Computed values

| crystal | symmetry | system | theory | remark | result |
|---|---|---|---|---|---|
| FeNbO₂Se₂ | #65 | - | SCAN | not the ground state | density of electronic states g(E) within roughly 0.2 eV on either side of the Fermi level 0.347 states/eV per atom; spin polarisation near the Fermi level -45.97 %; largest atomic spin magnetic moment 3.452 μB |
| palladium (Pd) | - | -0.5% uniaxial strain parallel to [111] | DFT-LDA | - | density of electronic states g(E) within roughly 0.2 eV on either side of the Fermi level 2.140 states/eV per atom; average electron speed at the Fermi level 2.986 10⁵ m/s |
| D022 niobium trialuminide | #139 | - | GGA-PBE | - | density of electronic states g(E) within roughly 0.2 eV on either side of the Fermi level 0.136 states/eV per atom |
| TaWS₂Se₂ | #156 | +1.5% [112̄0] uniaxial strain, lateral dimensions fixed | optB88-vdW | - | density of electronic states g(E) within roughly 0.2 eV on either side of the Fermi level 0.436 states/eV per atom |
| Hf₃ScN₄ | #221 | keeping the Hf₃TiN₄ lattice | GGA-PBEsol | - | density of electronic states g(E) within roughly 0.2 eV on either side of the Fermi level 0.247 states/eV per atom |
| Zr₄WSi₅ | #166 | pressurized to 2 GPa | GGA-PBEsol | doubtful | density of electronic states g(E) within roughly 0.2 eV on either side of the Fermi level 0.387 states/eV per atom |
| SrBiNO2 | I4/mcm | - | AM05 | doubtful | density of electronic states g(E) within roughly 0.2 eV on either side of the Fermi level 0.393 states/eV per atom |
| PbSiCSn | #156 | - | DFT-LDA | doubtful | density of electronic states g(E) within roughly 0.2 eV on either side of the Fermi level 0.309 states/eV per atom |